{"formula": "F adatom on Al-terminated NiAl(100)", "xc": "detailed balance with unit sticking on optB88-vdW//rev-vdW-DF2", "remark": "the same calculation in rev-vdW-DF2 missed its lab check on binding energies", "log10 k_des (s⁻¹) at 200 °C": -49.8, "log10 k_des (s⁻¹) at 300 °C": -38.6, "log10 k_des (s⁻¹) at 400 °C": -30.8}